Simulation summary

AlMg<sub>2</sub>NaSe<sub>4</sub> (space group I-42m, tetragonal) by BLYP+D3 (remark: doubtful) => hole mass (harmonic mean over directions) 1.671 m_e
BaHfWN4 (space group P21/m) by PBEsol (remark: doubtful) => hole mass (harmonic mean over directions) 1.289 m_e
TaCu<sub>2</sub>LiSe<sub>3</sub>S (space group Cm, monoclinic) by PBEsol (remark: doubtful) => hole mass (harmonic mean over directions) 0.696 m_e
Zr<sub>2</sub>Hf<sub>3</sub>S<sub>5</sub>Se<sub>5</sub> (space group Cm, monoclinic), two-dimensional structure, N = 2 layers by r2SCAN+D3(BJ) => hole mass (harmonic mean over directions) 0.224 m_e
K3RbLi4Te4 (potassium rubidium lithium telluride) (space group I4mm) by PBEsol (remark: doubtful) => hole mass (harmonic mean over directions) 0.799 m_e
ZrBrCl (space group P2<sub>1</sub>/m, monoclinic), two-dimensional structure, N = 2 layers by rVV10 => hole mass (harmonic mean over directions) 0.933 m_e
Sn2GeSiO8 (space group C2) by PBEsol (remark: doubtful) => hole mass (harmonic mean over directions) 4.360 m_e
BeMg2TeSeS (space group Cm, no. 8) by PBEsol (remark: doubtful) => hole mass (harmonic mean over directions) 0.529 m_e
Hf3TiS4Se4 (space group Pm), sheet, 2 layers by rVV10 => hole mass (harmonic mean over directions) 0.197 m_e
MgCd3Zn2S6 (space group P31m) by r2SCAN+D4 => hole mass (harmonic mean over directions) 0.530 m_e
Al<sub>8</sub>Ga<sub>3</sub>InAs<sub>12</sub> (space group Cm, monoclinic) by HSE06 => hole mass (harmonic mean over directions) 0.218 m_e
Hg<sub>4</sub>PbSe<sub>5</sub> (space group Imm2, orthorhombic) by r2SCAN => hole mass (harmonic mean over directions) 1.792 m_e